Calculated properties

rev-vdW-DF2 predicts that WMo3O12 [Pm] has an effective mass of electrons of 0.88 m0. PBE gives Ga2Al3Sb5 [I-4m2] (pressurized to 6 GPa) an effective mass of electrons of 0.28 m0.